According to r2SCAN+rVV10, against HSE06's band edges, Sb_Te in ordered Mg0.75Zn0.25Te (P-43m) has a donor ionization energy ΔED from the conduction band edge of 2.57 eV, an acceptor level position above Ev of 1.02 eV and an ionisation energy of the defect's deepest level with respect to the closer band edge of 1.02 eV.

According to r2SCAN, the (11-20) surface plane of Al2O7Sb2Sr (R32) has a surface energy γ of 0.83 J m⁻².

At the r2SCAN level, Ag6AlLi2 (P4_2/mnm) shows a modulus of rigidity (G) of 24 GPa and a modulus of elasticity of 66 GPa.

At the r2SCAN level, YFe3 (P63/mmc) shows a modulus of rigidity (G) of 55 GPa and a modulus of elasticity of 141 GPa.